Simulation summary

Within hybrid DFT (HSE06), Si-site vanadium paired with a Si monovacancy in 4H-silicon carbide (P63mc, no. 186) (4H polytype, charge -1, spin 1, on the hexagonal site of Si and the quasi-cubic site of Si, about Cs symmetry, nucleus: V with 4 C at 1.77 to 2.01 Å, part of the defect, 3.1 Å from the atom with the most spin) (remark: transition-metal guests' couplings missed their lab check; the orbital term is left out, and may be large) is found to have an isotropic ⁵¹V hyperfine coupling a of 0.65 MHz and an axial ⁵¹V hyperfine coupling b (A∥ = a + 2b) of 4.28 MHz.